First-principles data

Ca₄AsCl₅ (No. 65) by r2SCAN+rVV10 => total magnetic moment per atom 0.00 μB/atom